Calculated properties

Compound; Symmetry; Functional; Remark; Result
CoCu11Sr3RbO16; Cm; HSE06; the magnetic order is undecided; total magnetic moment per atom 0.03 Bohr magnetons per atom
Cs3InO3; Cmce; HSE06; -; cell volume per atom 25.1 A^3/atom